Simulation summary

[r²SCAN+rVV10] Ta(NtBu)(NEt2)3 adsorbed on Si(100)-(2×1), with one Cl on each dimer atom, coverage 0.42 per nm², intact (remark: the gap nearly closes, so it's sensitive to the cell and method): net Bader charge on the adsorbate = 0.02 e, vacuum level shift on adsorption = -0.10 eV
[HSE06 on r²SCAN+rVV10 geometries] rock salt Al0.83Sc0.17N with O on 12.5% of the anion sites and compensating vacancies on 4.17% of the cation sites, stress-free, one quasi-random Al38Sc8N42O6 cell (remark: the same calculation in r2SCAN+rVV10 missed its lab check): energy relative to the wurtzite phase = 192.2 meV per formula unit
[scalar-relativistic Hartree-Fock] an isolated pair of neutral Ne and Os atoms, lowest electronic state found, relative to the separate atoms (remark: not checked against measurements; lacks spin-orbit coupling, which matters here): interaction energy (0.9 Å apart) = 130.9 eV, interaction energy (1 Å apart) = 84.42 eV, interaction energy (1.1 Å apart) = 54.54 eV, interaction energy (1.2 Å apart) = 35.43 eV, interaction energy (1.3 Å apart) = 23.35 eV, interaction energy (1.4 Å apart) = 15.84 eV
[PBEsol] H at the coincidence-site interface formed by Mo(110) and 3C-SiC(111) with Si termination, one solute atom per 0.84 nm², matched at 6:5 surface cells, rotated by 19.5°, SiC strained by 2.3% and 0.2% (remark: the same calculation in r2SCAN missed its lab check; an idealized interface, with no sites tried inside the SiC): Rice-Wang change in the work of separation per solute atom (negative if embrittling) (solute on the Mo fracture surface) = -0.60 eV
[PBEsol] cubic Al2Sc (Fd-3m), Sc interstitial (remark: the same calculation in r2SCAN missed its lab check on diffusion in compounds; its lowest form is Sc on Al's site plus Al interstitial; a lower path may exist): migration barrier = 0.57 eV, activation energy of diffusion, formation plus migration (stoichiometric crystal at 300 °C) = 4.89 eV, migration barrier counted from the lowest metastable state on its path = 0.03 eV
[LAK + Boltzmann transport with a constant mean free path] LaIr3Ge2 (P6/mmm), r2SCAN structure (remark: not checked against measurements): transverse orbital magnetoresistance Δρ/ρ (averaged over three axes, with field times mean free path at 100 T nm) = 2.1 %, transverse orbital magnetoresistance Δρ/ρ (averaged over three axes, with field times mean free path at 1000 T nm) = 33 %, longitudinal orbital magnetoresistance Δρ/ρ (averaged over three axes, with field times mean free path at 100 T nm) = 0.61 %, longitudinal orbital magnetoresistance Δρ/ρ (averaged over three axes, with field times mean free path at 1000 T nm) = 10 %
[rev-vdW-DF2] bilayer ZrSe2 stacked AbC AcB with one layer rotated in plane by 180°, under a vertical pressure of 1 GPa, sites lettered from the bottom, anions in capitals (remark: not checked against measurements): valence band maximum relative to the vacuum above = -5.655 eV, conduction band minimum relative to the vacuum above = -5.330 eV
[HISS] β-Ga2O3 (C2/m), vacancy of Ga, on the Ga site with 4 O neighbours at a mean 1.84 Å, net spin 1 μB at charge 0 and 2 μB at charge -1, in a metastable form at charge 0 (remark: one charge is never the lowest (negative U); may be a broken-symmetry spin state; this method missed its lab check): transition level above valence band (0/-1) = 1.69 eV, transition level below conduction band (0/-1) = 3.70 eV
[PBEsol on HSE06 geometries] InGaZnO4 (P2/m), Pt on Ga's site, Ga and Zn ordered in rows, charge 0, spin 1/2, about Cs symmetry: net spin on all the Ga atoms = 0.01 electrons, net spin on all the In atoms = 0.01 electrons, net spin on all the O atoms = 0.41 electrons, net spin on all the Pt atoms = 0.51 electrons, net spin on all the Zn atoms = 0.06 electrons
[RPBE on r²SCAN geometries] hexagonal Ru (ruthenium metal) (P6_3/mmc), arsenic on the ruthenium sublattice at the γus configuration for (0001) slip by 1/3[1-100] (remark: not checked against measurements; the reference site may not be converged): segregation energy (on the site nearest the fault plane, negative if bound) = -0.667 eV
[r²SCAN+rVV10] HF(ads) on bare α-phase MoO3(010), coverage 0.77 per nm², intact: deformation energy of the surface = 0.04 eV, deformation energy of the adsorbate = 0.00 eV, interaction energy of the deformed adsorbate and surface = -0.34 eV, nonlocal dispersion term of the adsorption energy = -0.10 eV, zero-point energy change on adsorption = 0.06 eV, highest harmonic wavenumber of the adsorbate = 3856 cm-1
[PBE0-D3(BJ)//ωB97X-D3(BJ)] gas-phase dissociative ionization e⁻ + In(CH2tBu)Cl2 → In(CH2tBu)Cl + Cl⁺ + 2 e⁻ (remark: not checked against measurements): thermochemical threshold energy at 0 K = 16.86 eV